DFT results

cadmium metagermanate in R3c, #161, in the ZnGeO3 lattice by HSE06 → calculated electronic band gap 3.87 eV
S1 Se6 Te1 V4 in Cm, #8 by r²SCAN+D3(BJ) → average distance from the V site to its 6 nearest neighbors 2.500 Å
Na6 Nb1 P1 S8 in P-4m2, #115 by HSE06 → volume per atom 40.4 Å³ per atom
Rh3 Ta2 Y2 in R-3m, #166 by PBEsol+DMFT → maximum long-time d-shell magnetic moment in the paramagnetic phase 0.075 Bohr magnetons, max. d-shell μ_inst 1.256 Bohr magnetons, quasiparticle mass enhancement 1.036
Np1 Ru2 Si2 in I4/mmm, #139 by LDA (VWN) → net spin moment 0.69 μ_B/atom
Cd1 Mg1 S1 Se2 Zn1 in P1, #1, P1-ordered, unlike-pair fraction 56% by GGA-PBEsol → E_f -0.84 eV per atom
C4H11NO2 in P21/c, #14, under 1.5 GPa pressure by CHGNet 0.3.0+D3(BJ) (machine-learned potential) → frequency of the lowest Γ-point optical mode (negative values denote imaginary frequencies) 65.93 cm^-1
CaNiSi3 in Cmmm by GGA-PBEsol → E_f -0.55 eV per atom
alpha-tetrathiafulvalene (C6H4S4) in P21/c, #14, under 0.5 GPa pressure by r²SCAN+rVV10 (remark: doubtful) → electron effective mass m* 1.24 m0
Co2Cu2GaSb in P-6m2 by GGA-PBEsol → crystallographic density D_x 9.366 g cm⁻³, average distance from each atom to its closest neighbor 2.426 Å, a 4.188 Å, unit-cell edge length c 5.093 Å, average distance from the Cu site to its 14 nearest neighbors 2.707 Å
Ba2YAgO4 in P4/mmm by HSE06+BSE → lowest direct exciton binding energy 0.713 eV, lowest dipole-allowed exciton energy 2.776 eV, BSE refractive index at 589 nm 2.225
indium bismuthide in P4/nmm, #129, +2.4% (110) biaxial strain, out-of-plane dimension fixed by HSE06 (remark: doubtful: the k-mesh, or the interpolation on it, may be too coarse) → near-Fermi-level density of states (DOS, window half-width ≈ 0.2 eV) 0.125 states/eV per atom
Mg2CdY3Cu3 in Amm2, -2.25% biaxial strain in the (001) plane by GGA-PBEsol → calculated electronic band gap 0.00 eV
Sc8AlInBi2N4 in Imm2 by GGA-PBEsol → volume per atom 16.8 Å³ per atom
Cu7 Pd2 Sn3 in Imm2, #44, in the Ni2Cu7Sn3 lattice by HISS → near-Fermi-level density of states (DOS, window half-width ≈ 0.4 eV) 0.226 states/eV per atom
lithium cyanamide in I4/mmm, #139, (001) in-plane biaxial strain of +0.5% by HSE06@PBE → calculated smallest valence-to-conduction band gap at the same k-point 4.818 eV
CrCo3 in I4/mmm, +0.5% biaxial strain in the (001) plane by GGA-PBEsol (remark: doubtful) → net spin moment 0.38 μ_B/atom
Ca2 Cu1 Li1 O4 in P4/mmm, #123 by N12 → K_0 112 GPa
Ga3 Sc2 in Immm, #71 by PET-MAD-S 1.6 (machine-learned potential) → frequency of the lowest Γ-point optical mode (negative values denote imaginary frequencies) 77.24 cm^-1
Hg1 S1 Se1 Zn1 in P2/m, #10 by HSE06 → near-Fermi-level density of states (DOS, window half-width ≈ 0.2 eV) 0.202 states/eV per atom
Ag2 Ga1 In1 La4 in R-3m, #166 by PET-OMat-S (machine-learned potential) → E_f -0.41 eV per atom
Co12 La1 in I4/mmm, #139 by HSE06 → near-Fermi-level density of states (DOS, window half-width ≈ 0.4 eV) 0.340 states/eV per atom, DOS spin polarization near E_F -22.57 %, maximum site-projected spin moment 2.058 Bohr magnetons
Co1 Cu1 In6 Pd8 in I4/mmm, #139 by GGA-PBEsol → volume per atom 16.0 Å³ per atom
Ga3 S4 Sb1 Te2 in Cm, #8 by GGA-PBEsol → directionally averaged hole effective mass (harmonic mean) 0.568 m0
Ba4 Co1 Ga8 Ni3 in Cm, #8 by HSE06 → volume per atom 21.9 Å³ per atom
Hf4 S1 Se9 V1 in P3m1, #156 by r²SCAN+D3(BJ) → E_f -1.40 eV per atom
Au2 Mg3 Pt1 in P4/mmm, #123 by HSE06 (remark: doubtful: it includes the strain energy of another functional's geometry) → E_f -0.72 eV per atom
Ag1 Ba1 Sc1 Se3 in P21/m, #11, (001) in-plane biaxial strain of +0.8% by SCAN0 → calculated smallest valence-to-conduction band gap at the same k-point 2.548 eV
Cl6 Si1 Zn1 in R-3, #148 by GGA-PBEsol → calculated smallest valence-to-conduction band gap at the same k-point 2.376 eV
Cu4 Ga3 Sn3 in P3m1, #156 by LAK (remark: doubtful: it includes the strain energy of another functional's geometry) → E_f 0.08 eV per atom
HfTaSnTe6 in P3m1, +3% uniaxial strain along [1-100] by rev-vdW-DF2 → near-Fermi-level density of states (DOS, window half-width ≈ 0.2 eV) 0.586 states/eV per atom, strain energy 4.286 meV atom⁻¹, axial stress under uniaxial loading (tensile positive) 1.643 GPa
Cu2Cr3SbSe8 in R-3m, spins up-up-down by HSE12s → net spin moment 0.20 μ_B/atom